Simulation summary

Within HSE06 at r²SCAN's lattice, a N interstitial defect paired with a N interstitial defect in 4H-SiC (4H polytype, charge state -2, point group Cs) (remark: further local modes may be missing) is found to have a d_min(N–C) at the defect of 1.430 Å and a 2nd shortest d(N–C) at the defect of 1.432 Å.